First-principles data

compound, symmetry, system, functional, remark, result
monoclinic C7H6CuIN4, #5, hole transport, HSE06 + SOC, "The holes are so heavy that they may hop rather than move in bands, which the calculation assumes", peak relaxation-time-normalized power factor at 300 K 3.2 ×10¹⁰ W/(m K² s); peak relaxation-time-normalized power factor at 600 K 3.2 ×10¹⁰ W/(m K² s); peak relaxation-time-normalized power factor at 900 K 3.3 ×10¹⁰ W/(m K² s)
Y2P4O13, C2221, holes, r²SCAN + SOC, -, peak relaxation-time-normalized power factor at 300 K 7.9 ×10¹⁰ W/(m K² s); peak relaxation-time-normalized power factor at 600 K 9.3 ×10¹⁰ W/(m K² s); peak relaxation-time-normalized power factor at 900 K 8.8 ×10¹⁰ W/(m K² s)
rutile GeO2, -, hole transport, HSE06 + SOC, -, peak relaxation-time-normalized power factor at 300 K 4.7 ×10¹⁰ W/(m K² s); peak relaxation-time-normalized power factor at 600 K 13 ×10¹⁰ W/(m K² s); peak relaxation-time-normalized power factor at 900 K 25 ×10¹⁰ W/(m K² s)
rhombohedral LiHoS2, #166, hole transport, r²SCAN + SOC, -, peak relaxation-time-normalized power factor at 300 K 9.3 ×10¹⁰ W/(m K² s); peak relaxation-time-normalized power factor at 600 K 27 ×10¹⁰ W/(m K² s); peak relaxation-time-normalized power factor at 900 K 53 ×10¹⁰ W/(m K² s)
orthorhombic Ca2LaTaN4, #31, hole transport, r²SCAN + SOC, -, peak relaxation-time-normalized power factor at 300 K 8.6 ×10¹⁰ W/(m K² s); peak relaxation-time-normalized power factor at 600 K 21 ×10¹⁰ W/(m K² s); peak relaxation-time-normalized power factor at 900 K 28 ×10¹⁰ W/(m K² s)
CaLaAgF6, P3, holes, r²SCAN + SOC, "The holes are so heavy that they may hop rather than move in bands, which the calculation assumes", peak relaxation-time-normalized power factor at 300 K 3.3 ×10¹⁰ W/(m K² s); peak relaxation-time-normalized power factor at 600 K 2.4 ×10¹⁰ W/(m K² s); peak relaxation-time-normalized power factor at 900 K 2.0 ×10¹⁰ W/(m K² s)
monoclinic CsAuSe3, #15, electron carriers, r²SCAN + SOC, -, peak relaxation-time-normalized power factor at 300 K 7.2 ×10¹⁰ W/(m K² s); peak relaxation-time-normalized power factor at 600 K 21 ×10¹⁰ W/(m K² s); peak relaxation-time-normalized power factor at 900 K 33 ×10¹⁰ W/(m K² s)
BaSnV2O8, C2/m, electrons, HSE06 + SOC, -, peak relaxation-time-normalized power factor at 300 K 16 ×10¹⁰ W/(m K² s); peak relaxation-time-normalized power factor at 600 K 25 ×10¹⁰ W/(m K² s); peak relaxation-time-normalized power factor at 900 K 28 ×10¹⁰ W/(m K² s)
orthorhombic Ag5PS4Cl2, #38, hole transport, HSE06 + SOC, -, peak relaxation-time-normalized power factor at 300 K 16 ×10¹⁰ W/(m K² s); peak relaxation-time-normalized power factor at 600 K 32 ×10¹⁰ W/(m K² s); peak relaxation-time-normalized power factor at 900 K 44 ×10¹⁰ W/(m K² s)
monoclinic Sc2S3, #12, hole transport, HSE06 + SOC, -, peak relaxation-time-normalized power factor at 300 K 7.7 ×10¹⁰ W/(m K² s); peak relaxation-time-normalized power factor at 600 K 25 ×10¹⁰ W/(m K² s); peak relaxation-time-normalized power factor at 900 K 47 ×10¹⁰ W/(m K² s)
monoclinic Na3BiO4, #13, hole transport, r²SCAN + SOC, "The holes are so heavy that they may hop rather than move in bands, which the calculation assumes", peak relaxation-time-normalized power factor at 300 K 15 ×10¹⁰ W/(m K² s); peak relaxation-time-normalized power factor at 600 K 16 ×10¹⁰ W/(m K² s); peak relaxation-time-normalized power factor at 900 K 15 ×10¹⁰ W/(m K² s)
ZnIn3AsSe4, P1, holes, HSE06 + SOC, -, peak relaxation-time-normalized power factor at 300 K 6.9 ×10¹⁰ W/(m K² s); peak relaxation-time-normalized power factor at 600 K 23 ×10¹⁰ W/(m K² s); peak relaxation-time-normalized power factor at 900 K 41 ×10¹⁰ W/(m K² s)
tetragonal AgInTe2, #122, electron carriers, r²SCAN + SOC, "The undoped crystal's own electrons and holes change the coefficient by 10 μV/K or more up to 10¹⁸ per cm³ at 900 K, and the second set's often at heavier doping and lower temperature too. Those values hang on the gap, and on giving electrons and holes the same relaxation time. r2SCAN usually makes a gap too narrow. HSE06 gives these bands a gap of 0.79 eV", maximum power factor per unit relaxation time (PF/τ) for Seebeck magnitudes ≥ 100 μV/K at 900 K 5.1 ×10¹⁰ W/(m K² s)
Cu2HgSnTe3S, Cm, holes, r²SCAN + SOC, "The undoped crystal's own electrons and holes change the coefficient by 10 μV/K or more up to 10²⁰ per cm³ at 300 K, up to 10²⁰ at 600 K and up to 10²⁰ at 900 K, and the second set's often at heavier doping and lower temperature too. Those values, of which some even have their sign reversed, hang on the overlap, and on giving electrons and holes the same relaxation time. r2SCAN can close a real gap. HSE06 gives these bands a gap of 0.25 eV", peak relaxation-time-normalized power factor at 300 K 7.2 ×10¹⁰ W/(m K² s); peak relaxation-time-normalized power factor at 600 K 26 ×10¹⁰ W/(m K² s); peak relaxation-time-normalized power factor at 900 K 45 ×10¹⁰ W/(m K² s)
orthorhombic ordered Mg0.25Zn0.75O, #31, hole transport, r²SCAN + SOC, -, peak relaxation-time-normalized power factor at 300 K 16 ×10¹⁰ W/(m K² s); peak relaxation-time-normalized power factor at 600 K 37 ×10¹⁰ W/(m K² s); peak relaxation-time-normalized power factor at 900 K 50 ×10¹⁰ W/(m K² s)
monoclinic MgZn2Te3, #9, hole transport, HSE06 + SOC, -, peak relaxation-time-normalized power factor at 300 K 6.4 ×10¹⁰ W/(m K² s); peak relaxation-time-normalized power factor at 600 K 18 ×10¹⁰ W/(m K² s); peak relaxation-time-normalized power factor at 900 K 32 ×10¹⁰ W/(m K² s)